Computed values

CsFeF4 [Pbcm] by DFT-r2SCAN (remark: not the ground state) → largest atomic spin magnetic moment 4.296 μ_B
Bi₂Se₂Te [Immm] by DFT-HSE06 → length of lattice vector a 4.283 angstrom, lattice parameter b 5.811 angstrom, c 13.88 angstrom, calculated density 6.764 g/cm3, ⟨dNN⟩ 2.952 angstrom, separation of the closest pair of atoms 2.912 angstrom; vs experimental value: Bi2Se2Te (tetradymite structure, R-3m): density = 7.94 g/cm³ (from X-ray cell)
Cu₂HgIn₂S₅ (copper mercury indium sulfide) [P1], Zn substituting for In (site 1 of 2), 1 in 8 by DFT-r2SCAN → substitution energy E_sub 0.0 eV
LuPtAl [Pnma] by r2SCAN+SOC (remark: doubtful: it includes the strain energy of another functional's geometry) → heat of formation -1.3 eV atom⁻¹
KCsGeF₆ [C2] by DD-r2SCANH → computed band-gap energy 12.4 eV
MnTiF6 [Fm-3m], O substituting for F, 1 in 24 by DFT-HSE06 → substitution energy E_sub 2.5 eV
Cs2KIrH6 [Fm-3m] by DFT-PBEsol → computed widest band gap in the vicinity of the Fermi level 2.600 eV, computed E_gap (HOMO-LUMO) 2.600 eV
intermetallic Ag₂Cu₃, (101) slab, about 8 Å thick, with In for the outermost Ag by DFT-PBEsol (remark: doubtful) → average DOS within approximately ±0.2 eV of the Fermi level 0.298 states/eV per atom